Simulation summary

r²SCAN run on AlZnAsO [Pca2_1] (remark: doubtful) finished: static εr = 13
GGA-PBEsol run on BaAg2S2 [P-3m1] finished: formation energy per atom = -0.9 eV atom⁻¹
r²SCAN run on Sr4GeSn [R-3m] finished: bulk modulus B = 28 GPa
GGA-PBEsol run on Sn2CdPbTe4 [P2/m], [001] axis strained uniaxially by -1.6% (remark: without LO-TO splitting) finished: maximum zone-center phonon frequency (no LO-TO splitting) = 118 cm-1
r2SCAN+rVV10 run on Sc2PdAg [P4/mmm] finished: formation energy per atom = -0.6 eV atom⁻¹
Stillinger-Weber (force field) run on HgCd4Te5 [R3m], shear strain of +1.5% between the [11-20] and [0001] directions finished: minimum optical phonon frequency ω_min at the Γ point (imaginary modes negative) = 26.74 cm-1
GGA-PBEsol run on Al2ScRb3Sb3H3 [R3] finished: formation energy per atom = -0.4 eV atom⁻¹
HSE run on Ti4NbCo [P4/mmm] finished: D(E) averaged from about 0.4 eV below to about 0.4 eV above EF = 0.761 states/eV per atom, spin polarization around the Fermi energy = -3.97 %, largest local magnetic moment (spin contribution) = 1.674 μ_B